DFT results

LDA run on AlAgIrNb (space group #216) (remark: without LO-TO splitting) finished: ω_max(Γ) = 256 cm⁻¹
HSE06 run on chalcopyrite MgSiP2, strained +0.75% in shear between [100] and [001] finished: calculated VBM–CBM gap = 1.99 eV; vs experimental value: unstrained MgSiP2 (chalcopyrite, I-42d): band gap 2.03 eV
HSE06 run on ZnMg3Hg3Se7 (space group #146) finished: D_calc = 5.655 g cm⁻³, mean nearest-neighbour (NN) spacing = 2.560 Å, cell parameter a = 11.24 Å, c = 10.41 Å, mean Zn–neighbor distance (4 nearest neighbors) = 2.483 Å, mean Mg–neighbor distance (4 nearest neighbors) = 2.579 Å
PBEsol run on Fr3OBr (space group P63/mmc) (remark: doubtful) finished: hole effective mass (harmonic mean over directions) = 1.554 m₀
B3LYP run on CaH4Se2Br2 (space group C2/m) finished: calculated smallest direct gap = 4.630 eV
r²SCAN run on GaTi2Hf (space group #123) finished: ρλ figure of merit for c-axis transport = 12.09 10⁻¹⁶ Ω m²
SCAN+rVV10 run on GePbC3 (space group #166) finished: ΔHf = 1.22 eV/atom
HSE06 run on SnIn2HgI4 (space group #12) finished: electron effective mass m* = 0.32 m₀
HSE06 run on rock salt ScN (space group #225), +3% [111] uniaxial strain finished: calculated smallest direct gap = 1.913 eV, strain energy per atom = 13.82 meV/atom, uniaxial stress (+ tensile, − compressive) = 13.11 GPa; vs experimental value: unstrained ScN (rock-salt, Fm-3m): smallest direct gap 2.1 eV
r²SCAN run on HgZnO2 (space group #15), -3% (001) biaxial strain finished: calculated VBM–CBM gap = 1.22 eV
r2SCAN-L run on InPd3 (space group #59) finished: D(E) averaged from about 0.2 eV below to about 0.2 eV above EF = 0.377 states/eV per atom
r²SCAN run on Al3Ga2PSb4 (space group #160), strained +4.5% in shear between [0001] and [11-20] (remark: without LO-TO splitting) finished: ω_max(Γ) = 419 cm⁻¹